When WMo2O6 (P-31m) (carriers: both) is calculated with HSE06 with spin-orbit coupling where it matters, over all directions (remark: without spin-orbit coupling), the effective mass of electrons is 1.55 m0.
We ran HSE06 with spin-orbit coupling where it matters on cubic PbF₂ (Fm-3m) and found that its effective mass of electrons is 0.80 m0.
We ran r2SCAN meta-GGA on rhombohedral Ga₂(SeO₄)₃ (R-3) and found that its effective mass of electrons is 0.52 m0.
When trigonal ZnGaPS (P3m1) is calculated with HSE06 with spin-orbit coupling where it matters, over all directions, the effective mass of electrons is 0.38 m0.
When orthorhombic HgCdAsBr (Pmma) is calculated with r²SCAN+rVV10, the effective mass of electrons is 0.19 m0.
We ran r²SCAN+rVV10 on PbSnS2 (Pmc21) and found that its effective mass of electrons is 0.24 m0.
When orthorhombic Sb₂Se₃ (Pnma) is calculated with HSE06 with spin-orbit coupling where it matters, over all directions, the effective mass of electrons is 0.38 m0. When Sb2Se3 (Pnma) is measured, the electron mass is 2.2 m_e.
We ran HSE06 with spin-orbit coupling where it matters, over all directions on orthorhombic ScSbSe₃ (Pnma) (carriers: electrons) and found that its effective mass of electrons is 0.46 m0.
When monoclinic MgZn₄InAlO₈ (P2₁/c) is calculated with r²SCAN, without spin-orbit coupling, over all directions, the effective mass of electrons is 0.32 m0.
When Ca3Ga2Si3O12 (Ia-3d) is calculated with r²SCAN, without spin-orbit coupling, over all directions, the effective mass of electrons is 0.45 m0.
When Be2Ni3O8 (R-3m) is calculated with r²SCAN+U+rVV10, without spin-orbit coupling, over all directions, the effective mass of electrons is 1.06 m0.
When orthorhombic Ba₂PbTiO₆ (Amm2) is calculated with r²SCAN, without spin-orbit coupling, over all directions, the effective mass of electrons is 0.50 m0.